[r²SCAN molecular dynamics] bare Si0.5Ge0.5(100), with buckled dimers (p(2×2)), recoil ejection of Ge from the surface, kick along the outward normal to the Ge atom, which has 3 Ge-Si bonds to the surface and lies 0.05 Å below the highest atom, 1.22 nm² cell at 0 K, one trajectory after a recoil of 8.459 eV: rise of the Ge (at 115.92 fs) = 3.52 Å, rise of the Ge (at 147.72 fs) = 4.06 Å, rise of the Ge (at 179.51 fs) = 4.53 Å